Computed values

Q: What does r2SCAN give for a neutral oxygen vacancy defect in RbCuO (I4/mmm) (O-rich)?
A: The ΔE$_{f}$ is 4.29 eV.